* lithium hafnium phosphide Li5HfP3 in C2/c: PBE (remark: doubtful) electron effective mass 0.46 mₑ
* rutile GeO2 in P42/mnm: LDA electron effective mass 0.24 mₑ